Calculated properties

compound & symmetry & theory & theoretical band gap [eV] \\
\hline
BaSc2ZrSe6 & R-3 & HSE06 & 1.8 \\
Bi$_2$PbRb$_2$Sr$_4$ & I4/mmm & HSE06 & 0.9 \\
Cr3ZrS6 & C2/m & r2SCAN & 0.1 \\
O$_8$V$_2$W & Cm & HSE06 & 1.9 \\